r2SCAN meta-GGA gives InMgPt (100) (space group No. 107) (5.2 Å thin film) a density of electronic states g(E) within roughly 0.2 eV on either side of the Fermi level of 0.373 states/eV per atom.
vdW-DF3-opt2 predicts that Rb4Hg2O (space group C2/m) (remark: doubtful) has a density of electronic states g(E) within roughly 0.2 eV on either side of the Fermi level of 0.334 states/eV per atom.
DFT (PBEsol) predicts that AuBaNiP (101) (space group No. 129) (11.0 Å thin film) has a density of electronic states g(E) within roughly 0.2 eV on either side of the Fermi level of 0.547 states/eV per atom.
DFT (PBEsol) gives Bi₂Rh (110) (space group No. 2) (9.7 Å thin film) a density of electronic states g(E) within roughly 0.2 eV on either side of the Fermi level of 0.422 states/eV per atom.
r2SCAN meta-GGA predicts that AlC₂SnTi₄ (11-20) (space group No. 187) (4.6 Å thin film) has a density of electronic states g(E) within roughly 0.2 eV on either side of the Fermi level of 0.667 states/eV per atom.
HSE12s predicts that a thin (110)-oriented layer of FeNi (approx. thickness: 10 Å, orientation: {110} (parent cubic basis), substitution: Co for outermost Fe) has a density of electronic states g(E) within roughly 0.2 eV on either side of the Fermi level of 0.217 states/eV per atom, a spin polarization P close to the Fermi level of -6.44 % and a largest on-site spin moment of 3.334 μ_B.
DFT (PBEsol) gives PdRh₄ (001) (space group No. 71) (13.5 Å thin film) a density of electronic states g(E) within roughly 0.2 eV on either side of the Fermi level of 1.649 states/eV per atom.
DFT (PBEsol) gives FeNZr₃ (110) (space group No. 63) (6.2 Å thin film) a density of electronic states g(E) within roughly 0.2 eV on either side of the Fermi level of 0.959 states/eV per atom.
OFR2 gives BaPPd (space group No. 109) a density of electronic states g(E) within roughly 0.2 eV on either side of the Fermi level of 0.600 states/eV per atom.
vdW-DF3-opt1 predicts that Ba₃LaS₄ (110) (space group No. 13) (11.1 Å thin film) has a density of electronic states g(E) within roughly 0.2 eV on either side of the Fermi level of 0.337 states/eV per atom.
DFT (PBEsol) predicts that BaIr₂Sn₂ (100) (space group No. 139) (8.9 Å thin film) has a density of electronic states g(E) within roughly 0.2 eV on either side of the Fermi level of 0.555 states/eV per atom.
vdW-DF2 predicts that IrSrTa (space group No. 129) has a density of electronic states g(E) within roughly 0.2 eV on either side of the Fermi level of 0.726 states/eV per atom.
HSE06 hybrid DFT predicts that GeV₅ (010) (space group No. 65) (18.4 Å thin film) has a density of electronic states g(E) within roughly 0.2 eV on either side of the Fermi level of 0.548 states/eV per atom.
DFT (PBEsol) gives CuHf₅Zn₄ (110) (space group No. 123) (9.2 Å thin film) a density of electronic states g(E) within roughly 0.2 eV on either side of the Fermi level of 1.034 states/eV per atom.
DFT (PBEsol) predicts that Au₂PdSn (100) (space group No. 119) (6.1 Å thin film) (remark: doubtful) has a density of electronic states g(E) within roughly 0.2 eV on either side of the Fermi level of 0.425 states/eV per atom.
r2SCAN meta-GGA gives Rh₂Si (001) (space group No. 62) (11.1 Å thin film) a density of electronic states g(E) within roughly 0.2 eV on either side of the Fermi level of 0.724 states/eV per atom.
DFT (PBEsol) gives the (010) surface of TaNb2Mo3 (space group Amm2) (6.4 Å film) a density of electronic states g(E) within roughly 0.2 eV on either side of the Fermi level of 1.359 states/eV per atom.
DFT-LDA gives Al₂LaSc (110) (space group No. 123) (7.5 Å thin film) a density of electronic states g(E) within roughly 0.2 eV on either side of the Fermi level of 1.148 states/eV per atom.
HSE06 hybrid DFT gives Mg₅Pd₆Sn (001) (space group No. 10) (19.9 Å thin film) a density of electronic states g(E) within roughly 0.2 eV on either side of the Fermi level of 0.331 states/eV per atom.
HSEsol predicts that a 2D sheet of S₂SnTe₂Zr (space group No. 6) (N = 2 layers) has a density of electronic states g(E) within roughly 0.2 eV on either side of the Fermi level of 0.210 states/eV per atom.
rMS-RPBEl predicts that Al₂CuLaNi (space group No. 129) has a density of electronic states g(E) within roughly 0.2 eV on either side of the Fermi level of 0.849 states/eV per atom.
vdW-DF-cx predicts that NiScSn (space group No. 216) has a density of electronic states g(E) within roughly 0.2 eV on either side of the Fermi level of 1.070 states/eV per atom and a mean magnitude of the group velocity on the Fermi surface of 2.831 10⁵ m/s.
rMS-RPBEl gives CoNiTe₄ (010) (space group No. 12) (7.7 Å thin film) a density of electronic states g(E) within roughly 0.2 eV on either side of the Fermi level of 0.495 states/eV per atom.
DFT (PBEsol) predicts that SbSc₂ (space group No. 129) has a density of electronic states g(E) within roughly 0.2 eV on either side of the Fermi level of 0.875 states/eV per atom.